Computed values

BaCaAl7Ga in P2 | MACE-MPA-0 (machine-learned potential) | formation energy: -0.2 eV per atom
Sb2Ga2Se4TeS in Pm | LDA (remark: doubtful: it includes the strain energy of another functional's geometry) | formation energy: -0.3 eV per atom
NbMoAs2 in P21/m | GGA-PBE | formation energy: -0.4 eV per atom
Sb6STe8 in C2/m, sheet, 1 layer | PET-OMat-S+D3(BJ) (machine-learned potential) | formation energy: -0.1 eV per atom
InGa2Al2As5 in R3m | GGA-PBE | formation energy: -0.4 eV per atom
SnGeSi4 in C2221 | LDA | formation energy: 0.1 eV per atom
InAlN2 in I-42d | PW91 (remark: doubtful: it includes the strain energy of another functional's geometry) | formation energy: -0.7 eV per atom
wurtzite AlN | SCAN (remark: doubtful: it includes the strain energy of another functional's geometry) | formation energy: -1.6 eV per atom; vs observed: formation enthalpy -318 kJ/mol, or -1.648 eV/atom (hexagonal, 298 K)
Sn2GeSiO8 in C2 | SevenNet-0 (machine-learned potential) | formation energy: -1.8 eV per atom
SrPt2 in Fd-3m | GGA-PBEsol | formation energy: -0.8 eV per atom
VCoSi in Pnma | LDA (remark: doubtful: it includes the strain energy of another functional's geometry) | formation energy: -0.6 eV per atom
PbSiN2 in P3m1 | PBE+D3(BJ) | formation energy: -0.1 eV per atom
TiSSe in P6_3mc, freestanding sheet, 1 layer | LDA (remark: doubtful: it includes the strain energy of another functional's geometry) | formation energy: -1.2 eV per atom
Nb2AsP in Imm2 | GGA-PBE (remark: doubtful: it includes the strain energy of another functional's geometry) | formation energy: -0.8 eV per atom
CsKGe2I6 in R3m | WC (remark: doubtful: it includes the strain energy of another functional's geometry) | formation energy: -1.0 eV per atom
GaAl4AsP4 in I-4 | GGA-PBE (remark: doubtful: it includes the strain energy of another functional's geometry) | formation energy: -0.6 eV per atom
Nb2FeNiS2 in Pm | PET-OMat-S (machine-learned potential) (remark: doubtful: it relaxed to a cell whose proportions differ from the given one's by over 8%) | formation energy: -0.4 eV per atom
Ga5AlP3Sb3 in P3m1 | WC | formation energy: -0.2 eV per atom
Hf3Ti3Mo2N4 in C2 | PET-OMAD-S (machine-learned potential) | formation energy: -1.2 eV per atom
Zr2GeSiO8 in I-4 | PW91 (remark: doubtful: it includes the strain energy of another functional's geometry) | formation energy: -2.9 eV per atom
Na4CuPdF8 in P-1 | r²SCAN | formation energy: -2.4 eV per atom
Cs2Y2Hg2Se5S in Amm2 | GGA-PBEsol | formation energy: -1.3 eV per atom
In3GaSe4 in Pm | PBE+D3(BJ) | formation energy: -0.5 eV per atom
Au3Y3Se5S in R3 | PET-OMat-S (machine-learned potential) | formation energy: -1.0 eV per atom
Ga4SeS3 in Cm, freestanding sheet, 1 layer | r2SCAN+D3(BJ) | formation energy: -0.7 eV per atom
YTaMo2W2 in Imm2 | r²SCAN (remark: doubtful: it includes the strain energy of another functional's geometry) | formation energy: 0.1 eV per atom
Sc4SeTe2S3, sheet | MACE-MPA-0 (machine-learned potential) | formation energy: -1.5 eV per atom
In2PAs in Pmn21 | PET-OMat-S (machine-learned potential) | formation energy: -0.2 eV per atom
Sr3HfTa2O9 in Cmmm | r²SCAN | formation energy: -3.3 eV per atom
CrPS4 in C2/m, freestanding sheet, 1 layer | SevenNet-0 (machine-learned potential) (remark: doubtful: it includes the strain energy of another functional's geometry) | formation energy: -0.5 eV per atom
CoRu3Si8 in Pm-3m | LDA | formation energy: -0.4 eV per atom
NaTl-type LiZn in Fd-3m | GGA-PBEsol | formation energy: -0.2 eV per atom